{"formula": "Sc3LaAs2P2", "sg": "#65", "case": "superlattice, 1/1 stacking", "xc": "AM05", "DOS within ~0.4 eV of EF [states/eV per atom]": 0.163}
{"formula": "Cu3MgBa2P4", "sg": "#115", "xc": "PBEsol", "DOS within ~0.4 eV of EF [states/eV per atom]": 0.210}
{"formula": "C15 ZrV2", "sg": "Fd-3m", "xc": "LDA", "DOS within ~0.4 eV of EF [states/eV per atom]": 1.649}
{"formula": "Mo2SiP", "sg": "#26", "case": "superlattice, 1/1 stacking", "xc": "rMS-RPBEl", "remark": "doubtful: the average over energy may be far from the value at the Fermi level itself, and can even change the other way", "DOS within ~0.4 eV of EF [states/eV per atom]": 0.504}
{"formula": "Zn6CuGaTi4", "sg": "#13", "case": "superlattice, 2/2 stacking", "xc": "HSE06", "DOS within ~0.4 eV of EF [states/eV per atom]": 0.344, "spin polarization near the Fermi level [%]": 3.87, "largest on-site spin moment [μB]": 1.285}
{"formula": "InAlAg2Se4", "sg": "#4", "case": "superlattice, 2/2 stacking", "xc": "r2SCAN", "DOS within ~0.4 eV of EF [states/eV per atom]": 0.058}
{"formula": "MoCr5AlGa", "sg": "P-4m2", "case": "2 + 2 superlattice", "xc": "TM", "DOS within ~0.4 eV of EF [states/eV per atom]": 0.662}
{"formula": "ZrHfN2", "sg": "#194", "xc": "vdW-DF", "DOS within ~0.4 eV of EF [states/eV per atom]": 0.122}
{"formula": "PtIrSi2", "sg": "#26", "case": "superlattice, 3/3 stacking", "xc": "PBEsol", "DOS within ~0.4 eV of EF [states/eV per atom]": 0.223}
{"formula": "Sr2Ag2PBi", "sg": "#156", "xc": "WC", "DOS within ~0.4 eV of EF [states/eV per atom]": 0.171}
{"formula": "HfY3O", "sg": "#221", "xc": "LDA", "DOS within ~0.4 eV of EF [states/eV per atom]": 1.073}
{"formula": "RuCo3Y2Si4", "sg": "#115", "xc": "HSE06", "DOS within ~0.4 eV of EF [states/eV per atom]": 0.363, "spin polarization near the Fermi level [%]": 15.07}
{"formula": "C15 Mn2Zr", "xc": "SOGGA", "DOS within ~0.4 eV of EF [states/eV per atom]": 1.222, "spin polarization near the Fermi level [%]": 27.18, "largest on-site spin moment [μB]": 0.804, "MAE per atom (> 0 for easy axis) [meV per atom]": 0.000, "magnetocrystalline anisotropy energy density (positive for an easy axis) [MJ/m³]": 0.000, "local orbital moment on the most magnetic species [μB]": -0.008}
{"formula": "Cu4ScGd", "sg": "#51", "case": "superlattice, 1/1 stacking", "xc": "HSE06", "DOS within ~0.4 eV of EF [states/eV per atom]": 0.550, "spin polarization near the Fermi level [%]": 5.40, "largest on-site spin moment [μB]": 7.183}
{"formula": "Cu2MoTaTi2", "sg": "#99", "case": "superlattice, 1/1 stacking", "xc": "LDA", "DOS within ~0.4 eV of EF [states/eV per atom]": 0.758}
{"formula": "AuSn", "sg": "#191", "case": "superlattice, 1/1 stacking", "xc": "r2SCAN-L", "DOS within ~0.4 eV of EF [states/eV per atom]": 0.524}